Zr2PbSiO8 in I-4m2 / GGA-PBE / ΔEf -2.43 eV/atom
ordered Sc0.125In0.125Al0.75N in Cm / r²SCAN / ΔEf -1.39 eV/atom
SiC in Cm / MACE-MPA-0 (machine-learned potential) / ΔEf 0.39 eV/atom; vs lab value: SiC (phase not stated): formation enthalpy -65.3 kJ/mol (298 K, marked uncertain)
ordered Sn0.25Si0.75O2 in P2/m / SevenNet-0 (machine-learned potential) / ΔEf -2.30 eV/atom
IrRh5 in C2/m / RPBE (remark: doubtful: it includes the strain energy of another functional's geometry) / ΔEf -0.01 eV/atom
ordered Sn0.4Ge0.6Se0.4S0.6 in Cm / GGA-PBEsol / ΔEf -0.32 eV/atom
SnGe2 in C2/m / PBE+D3(BJ) (remark: doubtful: it includes the strain energy of another functional's geometry) / ΔEf 0.04 eV/atom
ordered In0.5Al0.5BP2 in Amm2 / SCAN (remark: doubtful: it includes the strain energy of another functional's geometry) / ΔEf -0.16 eV/atom
SnSi2 in I-4m2 / RPBE (remark: doubtful: it includes the strain energy of another functional's geometry) / ΔEf 0.17 eV/atom
Ag3LiCd2 in P-3m1 / MS2 (remark: doubtful: it includes the strain energy of another functional's geometry) / ΔEf -0.14 eV/atom
Rb12IClBr10 in C2/m / GGA-PBEsol / ΔEf -1.82 eV/atom
CaAs3 in C2/m / GGA-PBEsol / ΔEf -0.57 eV/atom